First-principles data

MgHg2Zn2Se5 (No. 119), In incorporated on the Zn sublattice, substitution level 1/10 by vdW-DF (remark: doubtful: it includes the strain energy of another functional's geometry) → energy of substitution 0.5 eV